DFT results

[r2SCAN+rVV10+SOC] Sc4CBiPb [No. 63] (remark: doubtful: it includes the strain energy of another functional's geometry): energy of mixing from Sc4CPb2 and Sc4CBi2 in the I4/mmm structure = -6.101 meV/atom